Simulation summary

Crystal	Method	W–Br distance, centre to ligand [angstrom]	W–O distance, centre to ligand [angstrom]	Knizia IAO charge on the central W atom [e]	q_Bader of the central W [e]
gaseous WO2Br	PBE0-D3(BJ)	2.405	1.692	1.46	2.27